## defect complex of an oxygen vacancy and an added nitrogen atom near the a-HfO₂/a-In₃GaZn₂O₈ heterointerface, distance from interface 1 into the amorphous In₃GaZn₂O₈: 2.9 Å
TASK results
remark: one site in one model; the glass itself may hold the carrier; the passivant doesn't stay bonded at the defect; includes a wider rearrangement of the stack; its depth differs with its charge; the same calculation in HSE06 missed its lab check
(+5/+4) charge transition level above the VBM of amorphous In₃GaZn₂O₈: 0.20 eV